| Formula | Case | Functional | Remark | Result |
|---|---|---|---|---|
| an O vacancy with added S near the interface of amorphous Al2O3 on amorphous InGaZnO4 | 0.4 Å into the amorphous Al2O3 from interface 2 | HSE06 | one site in one model; includes a wider rearrangement of the stack; a lower state of another sort isn't counted; an unsure charge correction; a lower structure may be missing; the defect moves or rebonds away from this site; its depth differs with its charge; not checked against measurements | binding energy (positive if bound) relative to a free S atom (charge +2 before and after) 2.63 eV; binding energy (positive if bound) relative to a free S atom (Fermi level at the VBM of amorphous InGaZnO4) 8.81 eV; binding energy (positive if bound) relative to a free S atom (Fermi level at mid-gap of amorphous InGaZnO4) 3.56 eV |
| (V_N + S) near the interface of polar-oriented GaN with overlying Si$_{3}$N$_{4}$ | in the GaN, 1.4 Å away from interface 1 with Si$_{3}$N$_{4}$, gallium face (0001) | HSE06 | one site in one model; a lower state of another sort isn't counted; not checked against measurements | binding energy (positive if bound) relative to a free S atom (charge -1 before and after) 3.00 eV; binding energy (positive if bound) relative to a free S atom (Fermi level at the CBM of GaN) 4.39 eV |